According to DFT-LDA, Pt4CuSn (C2/m) has an electronic DOS in a window of about ±0.2 eV centered on the Fermi energy of 0.525 states/eV per atom.
At the r2SCAN meta-GGA level, Mg2Sn3O8 (C2/m) shows a ΔHf of -2.16 eV atom⁻¹.
At the GGA-PBEsol level, ordered InP0.2As0.8 (I4/mmm) shows an electronic DOS in a window of about ±0.2 eV centered on the Fermi energy of 0.536 states/eV per atom.
According to r2SCAN meta-GGA, tin-site germanium in Ga2SnBi2 (I4/mmm) (1 of 5 replaced) has a substitution energy E_sub of 0.34 eV.
At the HSE06 hybrid DFT level, the Pd4Ag3Ga (100) surface (I4/mmm) (6.2 Å thick layer) shows an electronic DOS in a window of about ±0.2 eV centered on the Fermi energy of 0.206 states/eV per atom.
At the HSE06 hybrid DFT level, the (110) surface of TaFe (Pm-3m) (8.6 Å film) (remark: doubtful) shows a workfunction of 4.50 eV.
At the MACE-MPA-0 (machine-learned potential) level, In4Ga2ScAlO12 (P1) shows a ΔHf of -2.13 eV atom⁻¹.
At the HSE12s level, a sheet of SnSe5 (C2/m) (1 layer) shows a calculated bandgap of 1.12 eV.
At the EV93 level, ordered ZnGe0.5Si0.5N2 (Pm) shows a calculated largest spacing between adjacent energy levels near the Fermi level of 0.994 eV and a calculated HOMO-LUMO energy gap ΔEHL of 0.994 eV.
At the GGA-PBEsol level, Ti3Nb2Ru5 (P4/mmm) shows a ΔHf of -0.53 eV atom⁻¹.
At the PET-OMat-S (machine-learned potential) level, LaNiCu2 (P6_3/mmc) shows a bulk modulus of 83 GPa.
At the GGA-PBEsol level, a neutral native selenium interstitial in Y8P3Se4S (R-3m) (supercell size: 32 atoms) shows an electronic DOS in a window of about ±0.4 eV centered on the Fermi energy of 0.312 states/eV per atom.
At the HSE06 hybrid DFT level, the V3Ir (110) surface (Fm-3m) (10.5 Å thick layer) (remark: doubtful: it includes the strain energy of another functional's geometry) shows a surface formation energy of 3.21 J m⁻².
According to N12, copper-site silver in BaMgCu2 (P6_3/mmc) (1 of 16 replaced) has a substitution energy E_sub of -0.26 eV.
At the r2SCAN meta-GGA level, a neutral Ga vacancy in Sr2AgGa (P21/m) (32-atom cell, from the pure elements) shows an energy of formation of 1.19 eV.
At the HSE06 hybrid DFT level, the ordered Cd0.5Zn0.5O (010) surface (Cmc2_1) (12.6 Å thick layer) shows an ionization energy of 6.07 eV.